DFT results

When a Ga dangling bond with N_3 back-bonding and an added H, near the SiO2-on-GaN(1-100) interface (0.6 angstroms inside the GaN from interface 1) is calculated with HSE06 hybrid DFT (remark: one site in one model; a lower structure may be missing; the passivant doesn't stay bonded at the defect; the defect moves or rebonds away from this site; its depth differs with its charge; not checked against measurements), the binding energy (positive if bound) relative to a free H atom (charge +1 before and after) is 1.74 eV.